Calculated properties

Crystal; System; Functional; Remark; Result
hawleyite (CdS); Sn_S center; r2SCAN meta-GGA; this charge state isn't settled; Bader charge on Sn for defect charge state q = +1 0.01 e
SnF4(001); top Sn atom (originally bonded to 6 F) carrying 3 acac (the surface has 3 F fewer), 1.65 nm² cell; r2SCAN+rVV10; "a state may be metastable; crowded by its periodic images"; "atoms-in-molecules (AIM) Bader charge of Sn 2.69 e; net Bader charge of all ligands -1.63 e; displacement of the Sn atom away from the surface 2.21 Å; shortest surface bond of the Sn atom 2.17 Å; number of remaining Sn–surface bonds 2"
substitutional defect Sn_W in an unsupported 2H-WSe2 sheet one monolayer thick; -; HSE06 hybrid DFT; such sites, shapes and spins missed their lab check; "QB(Sn) at q = -1 1.40 e; total spin magnetization for charge state -2 0.0 Bohr magnetons; shortest Sn–Se interatomic distance at charge -2 2.64 Å; QB(Sn) at q = -2 1.43 e"
alpha-GeTe; Sn_Te center; r2SCAN+rVV10; -; Bader charge on Sn for defect charge state q = -2 -0.03 e
(110)-oriented rutile SnO2 with a bare surface; top Sn atom (originally bonded to 5 O) carrying 1 CF3COO (the surface has 1 H on its O atoms), 1.29 nm² cell; r2SCAN+rVV10; sensitive to the slab's thickness; "atoms-in-molecules (AIM) Bader charge of Sn 2.61 e; net Bader charge of all ligands -0.69 e; displacement of the Sn atom away from the surface 0.09 Å; shortest surface bond of the Sn atom 2.04 Å; number of remaining Sn–surface bonds 5"
diamond-cubic Ge; Sn_Ge center; r2SCAN meta-GGA; -; Bader charge on Sn for defect charge state q = 0 0.34 e
galena (PbS); Sn_Pb center; r2SCAN+rVV10; -; "Bader charge on Sn for defect charge state q = +2 1.66 e; Bader charge on Sn for defect charge state q = 0 1.08 e"